Computed values

| formula | system | theory | remark | ΔEB(Si 2p) relative to the same atom in the defect-free system [eV] |
|---|---|---|---|---|
| Si(111) with an overlayer of SiO₂ | Si atom (bonded to 1 O at 1.67 Å and 3 Si at 2.32 to 2.38 Å; 5.4 Å from the defect's centre; 0.8 Å into the Si from the interface) at interstitial H (charge +1; 1.2 Å into the amorphous SiO2 from the interface) in a stack | HSE06 ΔSCF | atoms' shifts narrowly missed their lab check; one small model of the interface; a lower structure may be missing; the frozen core made Si's shifts 12% too large in test molecules | 0.39 |